First-principles data

Task: estimate the MACE-MPA-0 (machine-learned potential) result for neutral V_{O} (site 2 of 3) in double perovskite ReLa₂LiO₆ (40-site supercell, all Δμ = 0 relative to the elemental phases).
Answer: E_form 5.04 eV